First-principles data

Q: What does HSE06 on r2SCAN geometries give for an O atom (bonded to 1 Ga and 3 Zn; to 1 Ga and 2 Zn without the defect; 3.09 Å from the defect) at interstitial H (charge -1; as H on metal; nearest metals Zn at 1.6 Å, Ga at 1.7 Å, Zn at 3.0 Å, Zn at 3.2 Å and Ga at 3.3 Å) in glassy InGaZnO4 (remark: such values missed their lab check; a learned potential made the glass; usually not the lowest form at this charge)?
A: The ¹⁷O quadrupolar coupling constant C_Q is 3.57 MHz.